First-principles data

With LDA, we obtain for GaCsPH [P3m1, no. 156] a static dielectric constant ε0 of 11.4.
Calculations on KGeO6I [P312, no. 149] with r2SCAN+D3(BJ) yield a static dielectric constant ε0 of 6.8.
With r²SCAN, we obtain for BaHBrCl [Pm, no. 6] (+1% isotropic strain within the (001) plane) a static dielectric constant ε0 of 8.4.
Calculations on pyrite platinum pernitride (+0.75% uniaxial strain parallel to [001]) with PBEsol yield a static dielectric constant ε0 of 19.9.
Calculations on LuNaK2F6 [I4/m, no. 87] with PBEsol yield a static dielectric constant ε0 of 11.5.
With r2SCAN+D4, we obtain for Ra3BaO4 [Cmmm] (on the lattice of Ra3SrO4) a static dielectric constant ε0 of 62.8.
With r²SCAN, we obtain for HgBe3S3Se [R3m] a static dielectric constant ε0 of 10.5.
Calculations on defect stannite ZnIn2Se4 [I-42m] with N12 (remark: doubtful) yield a static dielectric constant ε0 of 11.0.
Calculations on Ba2GaNbO6 [Fm-3m] (-1.5% biaxial strain in the (111) plane) with r2SCAN+D3(BJ)-ATM yield a static dielectric constant ε0 of 26.8.
Calculations on CsRbMgCdP2 [Pmm2] with PBEsol (remark: doubtful) yield a static dielectric constant ε0 of 13.1.
With PBEsol, we obtain for ordered Sr0.5Ca0.5O [I4_1/amd, no. 141] a static dielectric constant ε0 of 23.7.
With r²SCAN, we obtain for Be4Se3O [P-43m, no. 215] (-1% uniaxial strain parallel to [110]) a static dielectric constant ε0 of 9.7.